Computed values

NaSrTbCl6 (sodium strontium terbium chloride) (#143)
functional: r²SCAN
remark: 4f moments left out
total magnetic moment per atom: 0.00 μB/atom

Ti5Sn3C3 (titanium tin carbide) (#160)
functional: r²SCAN
total magnetic moment per atom: 0.00 μB/atom